First-principles data

substitutional Ti on the Rh site 3.3 Å below the Si-terminated (011) surface of MnP-type RhSi, axes b < a < c by RPBE on rescaled rev-vdW-DF2 geometries (remark: the same calculation in rev-vdW-DF2 missed its lab check on pure metals) → substitution energy (Ti taken from solid Ti, Rh returned to solid Rh) 0.86 eV
one Cl atom filling a single Si vacancy 3.3 Å beneath the Ni/Si-terminated (010) facet of NiSi, axes b < a < c by rev-vdW-DF2 (remark: this method missed its lab check on pure metals) → substitution energy (Cl taken from gaseous HCl minus ½ H2, Si returned to solid Si) 2.96 eV, segregation energy (from the like site 5.0 Å deep, negative if this site is favored) -0.01 eV
W in place of one Rh atom 3.7 Å below the Rh(100) surface by BEEF-vdW on rescaled rev-vdW-DF2 geometries (remark: the same calculation in rev-vdW-DF2 missed its lab check on pure metals) → substitution energy (W taken from solid W, Rh returned to solid Rh) -0.82 eV
Ag_Mo in Mo₃Si(110) (Si-terminated, site depth 4.1 Å) by BEEF-vdW on rescaled rev-vdW-DF2 geometries (remark: the same calculation in rev-vdW-DF2 missed its lab check on pure metals) → substitution energy (Ag taken from solid Ag, Mo returned to solid Mo) 2.90 eV
one substitutional phosphorus atom on the titanium sublattice 0.6 Å beneath the Si/Ti-terminated (131) facet of TiSi₂ in the C54 structure, axes a < b < c, P relaxes off the site by rev-vdW-DF2 (remark: this method missed its lab check on pure metals; run without spin, though it may be magnetic; metastable, as the impurity lies lower away from the site) → substitution energy (P taken from gaseous PH3 minus 3/2 H2, Ti returned to solid Ti) 1.81 eV, segregation energy (from the like site 4.6 Å deep, negative if this site is favored) -1.49 eV
one Br atom replacing one Si atom 1.4 Å under the Si-terminated (111) face of NiSi₂, Br relaxes off the site by BEEF-vdW on rescaled rev-vdW-DF2 geometries (remark: the same calculation in rev-vdW-DF2 missed its lab check on pure metals; metastable, as the impurity lies over 1 eV lower away from the site) → substitution energy (Br taken from gaseous HBr minus ½ H2, Si returned to solid Si) 3.17 eV, segregation energy (from the like site 4.6 Å deep, negative if this site is favored) -0.24 eV
B_Co in CoSi₂(111) (Si-terminated, site depth 0.7 Å) by RPBE on rescaled rev-vdW-DF2 geometries (remark: the same calculation in rev-vdW-DF2 missed its lab check on pure metals; the thin clean slab is slightly more stable with its upper planes slid) → substitution energy (B taken from gaseous BH3 minus 3/2 H2, Co returned to ferromagnetic solid Co) 0.54 eV, segregation energy (from the like site 3.8 Å deep, negative if this site is favored) -0.26 eV
Al in place of one Ni atom 0.2 Å below the Al/Ni-terminated NiAl(110) surface by BEEF-vdW on rescaled rev-vdW-DF2 geometries (remark: the same calculation in rev-vdW-DF2 missed its lab check on pure metals) → substitution energy (Al taken from solid Al, Ni returned to ferromagnetic solid Ni) 0.53 eV, segregation energy (from the like site 4.2 Å deep, negative if this site is favored) -1.13 eV
As in place of one Ti atom 0.2 Å below the TiN(100) surface, As relaxes off the site by RPBE on rescaled rev-vdW-DF2 geometries (remark: the same calculation in rev-vdW-DF2 missed its lab check on pure metals; run without spin, though it may be magnetic) → substitution energy (As taken from gaseous AsH3 minus 3/2 H2, Ti returned to solid Ti) 3.59 eV, segregation energy (from the like site 4.2 Å deep, negative if this site is favored) -2.59 eV
Ta-site Au in amorphous Ta₅₀N₃₂O₁₈, mean over sites by r²SCAN (remark: not checked against measurements; a learned potential made the glass) → substitution energy (against bulk Au and bulk Ta) 1.97 eV
one Ga atom filling a single Si vacancy in the top atomic layer of the Si-terminated (011) facet of PtSi, axes b < a < c by RPBE on rescaled rev-vdW-DF2 geometries (remark: the same calculation in rev-vdW-DF2 missed its lab check on pure metals) → substitution energy (Ga taken from gaseous GaH3 minus 3/2 H2, Si returned to solid Si) -1.49 eV, segregation energy (from the like site 5.1 Å deep, negative if this site is favored) -0.14 eV
W in place of one Ir atom 0.7 Å below the stepped Ir(211) surface by RPBE on rescaled rev-vdW-DF2 geometries (remark: the same calculation in rev-vdW-DF2 missed its lab check on pure metals) → substitution energy (W taken from solid W, Ir returned to solid Ir) -0.85 eV, segregation energy (from the like site 4.6 Å deep, negative if this site is favored) 0.20 eV